{"formula": "V3NbC2As2", "sg": "P3m1", "xc": "r²SCAN", "states at the Fermi level [per eV per atom]": 0.51}
{"formula": "NiCl6F2", "sg": "C2/m", "xc": "r2SCAN+U+rVV10", "states at the Fermi level [per eV per atom]": 0.29}
{"formula": "Zn3AgLa4", "sg": "P4/mmm", "xc": "r²SCAN", "states at the Fermi level [per eV per atom]": 0.91}
{"formula": "Ir3W2Mg", "sg": "P4/mmm", "xc": "r²SCAN", "states at the Fermi level [per eV per atom]": 0.49}